Computed values

rock salt zirconium nitride (Fm-3m, No. 225), carbon interstitial migration, path: the lowest for long-range travel; RPBE (remark: not checked against measurements); diffusion energy barrier 2.05 eV; activation volume for migration (positive when the barrier increases with pressure) 0.9 Å^3; slope of migration energy vs. tensile biaxial strain in the (001) plane -20 meV/%; strain derivative of the migration barrier for uniaxial stress along [100] (tensile strain positive) -8 meV/%
Mo (Im-3m), Ru migration by the vacancy mechanism, on Mo's site, paired with a vacancy of Mo; optB86b-vdW on r²SCAN geometries (remark: not checked against measurements); migration energy for three-dimensional diffusion 1.09 eV; energy of the highest solute–vacancy exchange transition state above the lowest-energy solute–vacancy pair 0.94 eV; impurity–vacancy binding energy (positive if attractive) 0.38 eV